{"formula": "AgGaPoSe", "sg": "I212121", "xc": "hybrid DFT (HSE06)", "theoretical VBM–CBM gap [eV]": 0.71}
{"formula": "Mg2Pd6Ag", "sg": "P42/mnm", "xc": "DFT (r2SCAN)", "theoretical VBM–CBM gap [eV]": 0.00}
{"formula": "BaScF5", "sg": "Immm", "xc": "hybrid DFT (HSE06)", "theoretical VBM–CBM gap [eV]": 8.91}
{"formula": "Cu3Ga7Se12", "sg": "Cm", "xc": "DFT (r2SCAN)", "theoretical VBM–CBM gap [eV]": 0.00}
{"formula": "CaCu2(P2O7)2", "sg": "P-1", "xc": "DFT (r2SCAN)", "theoretical VBM–CBM gap [eV]": 0.87}
{"formula": "HoAgS2", "sg": "P43212", "xc": "hybrid DFT (HSE06)", "remark": "4f levels left out", "theoretical VBM–CBM gap [eV]": 2.62}
{"formula": "ζ-dimanganese nitride", "xc": "hybrid DFT (HSE06)", "theoretical VBM–CBM gap [eV]": 0.00}
{"formula": "MgIr2Si2", "sg": "I4/mmm", "xc": "hybrid DFT (HSE06)", "theoretical VBM–CBM gap [eV]": 0.00}